DFT results

LAK on r2SCAN geometries predicts that an O atom (neighbours Ga at 1.87 Å (which has 4 O), In at 2.08 Å (5 O), In at 2.19 Å (6 O); 3.76 Å from the defect) at an O vacancy (charge 0; the missing O was bonded to 2 In, 1 Ga and 1 Zn; nearest metals Zn at 1.5 Å, Ga at 1.6 Å, In at 2.7 Å, In at 2.7 Å and Zn at 3.2 Å) in In-Ga-Zn oxide (amorphous, 2:1:2 metal atomic ratio) (remark: such values missed their lab check; a learned potential made the glass) has a quadrupole coupling C_Q of ¹⁷O of 3.56 MHz and a field-gradient asymmetry η of 0.32.